At the r²SCAN level, PdAuSn in F-43m, #216 shows a lowest zone-center optical phonon frequency (negative if imaginary) of 105.1 cm⁻¹.
According to PET-OMAD-S (machine-learned potential), ZrPdSn in P63/mmc has a lowest zone-center optical phonon frequency (negative if imaginary) of 46.60 cm⁻¹.